| Compound | Space group | Case | Theory | Result |
|---|---|---|---|---|
| Mg2CdZn2O5 | R3m | +2.25% biaxial strain in the (10-10) plane, other dimensions held | PET-OMAD-S (machine-learned potential) | energy relative to the unstrained cell 10.81 meV/atom; mean in-plane stress, positive in tension 5.853 GPa |
| HfWS$_4$ | P-6m2 | - | r2SCAN+D3(BJ) | calculated band gap 0.00 eV |
| Al$_3$InO$_6$ | Cm | - | DFT-PBE | volume 11.1 Å³ per atom |
| Al$_3$Ag | C2/m | input structure in space group C2/m | WC | volume 16.4 Å³ per atom |